DFT results

r2SCAN run on MgHfPt (Pnma, no. 62) finished: formation energy = -0.85 eV/atom